Q: What does HSE give for Y_Sb (site 1 of 2) in hexagonal GeSb4Te7 (1-in-12 replacement) (remark: doubtful: it includes the strain energy of another functional's geometry)?
A: The substitution energy is -3.82 eV.